First-principles data

Within DFT (r2SCAN), Bi hopping along the Cu/TiN coincidence interface (Cu(111) ∥ TiN(111), Ti-terminated) (4:3 coincidence cell, rotation angle 30°, TiN strained by -2.4% and -2.4%) (remark: this method missed its lab check; an idealized interface) is found to have an excess energy of Bi on a substitutional site over the most favorable Bi configuration there of 0.00 eV and an energy difference between the substitutional Bi–vacancy pair on Cu sites and the most stable state of Bi there of 0.06 eV.